HSE06 ΔSCF on r2SCAN+rVV10 geometries run on bare GaAs (110) substrate, surface Ga atom (bonded to 3 As, and to O of the adsorbate; 0.5 Å below the adsorbate-free surface's top heavy atom) beside intact adsorbed EtOH, adsorbate coverage of 0.74 per nm² (remark: its lab check passed, but had no case like this) finished: Ga 2p3/2 core-level shift with respect to the substrate line = 0.19 eV
r2SCAN ΔSCF on r2SCAN+rVV10 geometries run on a-InGaZnO4 with OH coverage of 6.9 nm⁻², Ga atom (in C2H6Ga; bonded to 2 C, and to 2 O of the surface) of reacted GaMe3 (split into C2H6Ga (on O) and CH3 (on Ga)), adsorbate coverage of 0.86 per nm² (remark: not checked against measurements; one small patch, and a learned potential made the glass; the surface is metastable, as it has a lower form; other products may be lower) finished: ΔE_B(Ga 2p3/2) with Ga bonded to 3 C in gas-phase GaMe3 as zero = -1.39 eV, initial-state part of the Ga 2p3/2 shift (relative to Ga bonded to 3 C in gaseous GaMe3) = -0.42 eV, final-state (screening) part of the Ga 2p3/2 shift (relative to Ga bonded to 3 C in gaseous GaMe3) = -0.97 eV
HSE06 ΔSCF on r2SCAN+rVV10 geometries run on bare GaN(10-10), surface Ga atom (bonded to 3 N, and to O of the adsorbate; level with the adsorbate-free surface's top heavy atom; Ga-N 1.85 to 1.96 Å, Ga-adsorbate O 1.90 Å) beside reacted acetylacetone (enol) (split into C5H7O2 (on Ga) and H (on N)), coverage 1.01 per nm² (remark: its lab check passed, but had no case like this; other products may be lower) finished: Ga 2p3/2 core-level shift with respect to the substrate line = 0.19 eV